individual Al ad-atom on Al(111) whose topmost layer has one in four atoms replaced by Pd; transition-state theory on PBEsol with r2SCAN+rVV10's prefactor (remark: not checked against measurements; the added element's arrangement is assumed; the prefactor is assumed, and may be tenfold off); rate constant k$_{ex}$(25 °C) per path for exchange with a surface atom 1.1e+08 s⁻¹; rate constant k$_{ex}$(100 °C) per path for exchange with a surface atom 1e+09 s⁻¹; rate constant k$_{ex}$(250 °C) per path for exchange with a surface atom 1.3e+10 s⁻¹; rate constant k$_{ex}$(400 °C) per path for exchange with a surface atom 5.5e+10 s⁻¹
a single Ti adatom on Cu(110) under 1.5% of biaxial tension; transition-state theory on r2SCAN+rVV10 (remark: not checked against measurements; the adatom is metastable, as it's lower once it enters or rearranges the surface; a lower route may have been missed; the prefactor is assumed, and may be tenfold off); rate constant k$_{ex}$(25 °C) per path for exchange with a surface atom 1.2e+07 s⁻¹; rate constant k$_{ex}$(100 °C) per path for exchange with a surface atom 1.4e+08 s⁻¹; rate constant k$_{ex}$(250 °C) per path for exchange with a surface atom 2.4e+09 s⁻¹; rate constant k$_{ex}$(400 °C) per path for exchange with a surface atom 1.1e+10 s⁻¹